DFT results

Compound; Space group; Functional; Volume [Å³ per atom]
CoAl4; #139; LDA; 14
Sr4SnSe5; #166; PBEsol0; 29